Calculated properties

[r²SCAN+SOC] C14H16NiO2P2Se4 (P-1): valence split off energy = 0.17 eV, valence spin splitting = 0.00 meV, valence spin splitting coefficient α = 0.00 eV Å, conduction spin splitting = 0.00 meV, conduction spin splitting coefficient α = 0.00 eV Å
[r²SCAN+SOC] Al4C2SeS (I-4): valence split off energy = 0.11 eV, valence spin splitting = 0.00 meV, conduction spin splitting = 0.00 meV